| Formula | Space group | System | Method | Result |
|---|---|---|---|---|
| Al17O21N3 | P1 | - | derived from diffusion Monte Carlo on cohesion (with LDA's fixed nodes) and from the RPA on formation and cohesion (on r2SCAN's orbitals) | shortfall of the RPA's cohesive energy 0.30 eV per atom |
| ZrAsTe | Immm | - | r²SCAN | formation energy -1.02 eV/atom |
| Th4NSe3 | Cmmm | - | r²SCAN | shear modulus 45 GPa; Young's modulus 118 GPa |
| chalcopyrite MgSnAs2(1 0 1) surface | I-42d | - | r²SCAN | surface energy 0.73 J/m2 |
| PbMn2O6 | P-31m | - | r2SCAN+U | shear modulus 90 GPa; Young's modulus 233 GPa |
| KScSiO4 | Pnma | - | r²SCAN | net magnetic moment 0.00 μB/atom |
| K2Ti(OH)6 | R-3 | - | HSE06 | calculated band gap 5.40 eV |
| AgZn2GaS4 | I-4 | light: lamp, lifetime: 1, gap: HSE06, bands: semilocal | a photovoltaic cell's simulation (drift-diffusion, with HSE06's gap and AMSET on r2SCAN's bands) | cell efficiency under the lamp 5.27 %; open-circuit voltage under the lamp 1.40 V; short-circuit current per watt under the lamp 46 mA/W; fill factor under the lamp 82 % |